{"compound": "CaF2", "space_group": "Fm-3m", "system": "Cd on Ca's site", "method": "r2SCAN", "Bader charge on Cd for defect charge state q = 0 [e]": 1.53, "Bader charge on Cd for defect charge state q = -2 [e]": 0.22}
{"compound": "amorphous In-Zn-O with In:Zn = 1:2", "system": "O atom (bonded to 1 In and 3 Zn; 2.76 Å from the defect) at an O vacancy holding two H (charge 0; as two H on metals; the missing O was bonded to 2 In and 2 Zn; nearest metals Zn at 1.9 Å, In at 2.4 Å, Zn at 2.6 Å, In at 2.8 Å and Zn at 3.0 Å)", "method": "HSE06 on r2SCAN geometries", "remark": "such values missed their lab check; a learned potential made the glass", "oxygen-17 quadrupolar coupling C_Q [MHz]": -2.18}
{"compound": "elementary step Al(CH3)3* → Al(CH3)2* + CH3* on CoAl(110) (Al/Co termination) precovered with 6.6 CH3 per nm²", "system": "lateral cell area: 0.91 nm²", "method": "optB88-vdW//rev-vdW-DF2", "remark": "the same calculation in rev-vdW-DF2 missed its lab check on clean surfaces' barriers; the layer rearranges into a higher form than its reference, and a lower one may exist; only an estimate, as no saddle converged; it binds differently on the clean surface; DFT didn't follow the whole path; the clean surface's value is doubtful", "coverage-induced shift of the transition-state energy from its clean-surface value, both relative to the gas phase [eV]": 2.39}
{"compound": "germanium adatom on copper (110)", "method": "transition-state theory on RPBE with r2SCAN+rVV10's prefactor", "remark": "the same calculation in r2SCAN+rVV10 missed its lab check on barriers; the prefactor is assumed, and may be tenfold off", "rate constant kex(25 °C) per path for exchange with a surface atom [s⁻¹]": 7.2e+06, "rate constant kex(100 °C) per path for exchange with a surface atom [s⁻¹]": 9.3e+07, "rate constant kex(250 °C) per path for exchange with a surface atom [s⁻¹]": 1.7e+09, "rate constant kex(400 °C) per path for exchange with a surface atom [s⁻¹]": 8.6e+09}